Calculations on rhombohedral Ba6Re2N6O [R-3] (biaxially strained by -0.8% in the (0001) plane) with HSE06 yield a density of states N(E) averaged over approximately EF ± 0.4 eV of 0.365 states/eV per atom and a max. atomic spin moment ms of 0.096 μ_B.